Calculated properties

At the transition-state theory on r2SCAN+rVV10 level, the etch step (*O)3SiF + HF(g) + HF(g) → (*O)2SiF2 + *OH + HF(g) (HF breaking the Si-O back bond, with a second HF as the proton's relay) on amorphous SiO2 with 4.1 F per nm² (at the Si that starts bonded to F at 1.56, O at 1.61, O at 1.62 and O at 1.64 Å, whose 1.64 Å bond breaks, 1.45 nm² cell) (remark: this method missed its lab check on barriers; one patch of a glass that a learned potential made; one site of one small amorphous model; the surface is metastable, as it has a lower form) shows a base-10 logarithm of the first-order rate constant in s⁻¹ for reaction of the adsorbed reactant at 25 °C of -2.6, a base-10 logarithm of the first-order rate constant in s⁻¹ for reaction of the adsorbed reactant at 250 °C of 3.6 and a base-10 logarithm of the first-order rate constant in s⁻¹ for reaction of the adsorbed reactant at 600 °C of 6.8.